First-principles data

one adsorbed silver atom at a step with a triangular microfacet (B type) on the (0001) surface of titanium; r2SCAN+rVV10 (remark: this method missed its lab check on metal adatoms); atomic adsorption energy at the ascending step edge, relative to the free atom (negative if bound): -3.421 eV
Si-Si scission of SiF3-SiH2PH2 by OH⁻, aqueous phase, P:Si cluster model, associative pathway, 3 additional explicit waters, etchant concentration 1 mol/L; r2SCAN-D4/SMD//B3LYP-D4 (remark: this method missed its lab check; in ωB97M-V/SMD it lies below a neighboring minimum, so is no barrier from that side); Gibbs energy ΔG of transition state 3 (involving 2 hydrogen transfers) at 25 °C referenced to the reactants at infinite separation: -23.6 kJ/mol